Calculated properties

Formula; Symmetry; System; Theory; Remark; Isotropic ⁹⁵Mo hyperfine coupling a [MHz]; Axial ⁹⁵Mo hyperfine coupling b (A∥ = a + 2b) [MHz]
wurtzite AlN; P6_3mc; substitutional molybdenum on the aluminum site, charge 0, spin 1/2, about Cs symmetry, nucleus: Mo with 5 N at 1.98 to 2.63 Å, part of the defect and with the most spin; r²SCAN on HSE06 geometries; "transition-metal guests' couplings missed their lab check; the ground state is unsure; the orbital term is left out, and may be large"; 69.6; 22.9
bixbyite In2O3; Ia-3; substitutional gallium on the indium site complexed with substitutional molybdenum on the indium site, charge +2, spin 1/2, on the In site with 6 O at a mean 2.19 Å and the In site with 6 O at a mean 2.19 Å, about C1 symmetry, nucleus: Mo with 6 O at 1.82 to 2.21 Å, part of the defect and with the most spin; HSE06; "transition-metal guests' couplings missed their lab check; the orbital term is left out, and may be large"; 94.8; 35.1
4H-SiC; -; molybdenum interstitial, 4H polytype, charge +3, spin 3/2, about C3v symmetry, nucleus: Mo with 6 C at 2.11 to 2.32 Å and 6 Si at 2.27 to 2.56 Å, part of the defect and with the most spin; PBEsol on HSE06 geometries; "transition-metal guests' couplings missed their lab check; the ground state is unsure; the orbital term is left out, and may be large"; 30.5; -1.71